First-principles data

AlGa2InP4 (space group P-4m2), +3% uniaxial strain along [001]; PBEsol; lowest Γ-point phonon frequency excluding acoustic modes (imaginary reported as negative) 68.84 1/cm; relative permittivity ε_r (electronic contribution, averaged over directions) 10.38; orientationally averaged refractive index in the long-wavelength limit 3.222